At the GGA-PBEsol level, Al2 O6 Pb1 Zr1 (space group No. 155) shows a directional harmonic mean hole mass ⟨1/mh*⟩⁻¹ of 1.238 m0.
According to GGA-PBEsol, Ni1 P3 Rh4 Sr2 (space group No. 115) ((100)-plane biaxial strain: -1%) has a c-axis lattice parameter of 9.539 Å, a density ρ of 7.566 g/cc, a ⟨dNN⟩ of 2.491 Å, a smallest first-neighbour distance of rhodium of 2.300 Å, a maximum first-shell Rh–neighbour separation r_max of 2.448 Å and a perpendicular strain ε⊥ along the (100) normal of 1.122 %.
At the r2SCAN meta-GGA level, O5 Pd1 Ra1 Sr2 (space group No. 71) (-0.8% [010] uniaxial strain) shows a DOS within ~0.2 eV of EF of 0.228 states/eV per atom, a strain energy per atom of 0.573 meV/atom and a uniaxial stress σ (positive in tension) of -1.343 GPa.
According to SevenNet-0 (machine-learned potential), Ca1 Li4 P2 (space group No. 166) has an enthalpy of formation of -0.83 eV atom⁻¹.
At the rVV10 level, C₁₀H₁₄O₄Pt (space group No. 2) (1.5 GPa) shows a computed min. direct gap of 2.276 eV.
At the HSE06 hybrid DFT level, Ca1 Ga2 Se2 Te2 (space group No. 66) shows a maximum first-shell Se–neighbour separation r_max of 2.452 Å.
According to GGA-PBEsol, Co2 W1 (space group No. 227) (FM) has an enthalpy of formation of -0.03 eV atom⁻¹.
At the optPBE-vdW level, S1 V1 (space group No. 225) (remark: not the ground state; doubtful: it includes the strain energy of another functional's geometry) shows an energy difference ΔE with respect to the Pnma phase of 313.1 meV/atom.
At the PET-MAD-S 1.6 (machine-learned potential) level, Al1 Cd3 In2 (space group No. 65) ((001)-plane biaxial strain: -3.6%) shows a strain energy per atom of 7.758 meV/atom and an average in-plane stress (tensile positive) of -1.438 GPa.
At the GGA-PBEsol level, CrS (space group P63/mmc) (+2.4% biaxial strain in the (0001) plane, other dimensions held) shows a strain energy per atom of 10.13 meV/atom and an average in-plane stress (tensile positive) of 5.046 GPa.
According to GGA-PBEsol, S1 Se1 Te2 Zn4 (space group No. 8) has an average distance from the Zn site to its 4 nearest neighbors of 2.510 Å.
At the HSE06 hybrid DFT level, Ca1 Hf3 O9 Pb2 (space group No. 65) (4.5 GPa) shows a computed bandgap of 4.26 eV.
At the SevenNet-l3i5 (machine-learned potential) level, Ni7 Si1 (space group No. 225) (+1.2% [111] uniaxial strain) shows a strain energy per atom of 1.290 meV/atom and a uniaxial stress σ (positive in tension) of 3.198 GPa.
At the GGA-PBEsol level, Ca2 Ir4 Si3 Zn1 (space group No. 115) shows a C33 of 232.8 GPa, a C44 of 48.57 GPa, a Voigt-Reuss-Hill Poisson ratio ν_VRH of 0.345, a polycrystalline longitudinal sound velocity of 4.887 km s⁻¹, a transverse acoustic velocity vT in polycrystalline form of 2.378 km s⁻¹ and a Debye temperature from elastic wave velocities of 311.4 K.
According to GGA-PBEsol, Ba2 Ga1 Nb1 O6 (space group No. 123) (-1.6% [100] uniaxial strain) (remark: without LO-TO splitting) has a highest optical phonon frequency at Γ of 681 cm^-1.
According to HSE06 hybrid DFT, Mg2LaBiO6 (space group R3) (R3 order with 100% unlike pairs) has a computed bandgap of 3.16 eV.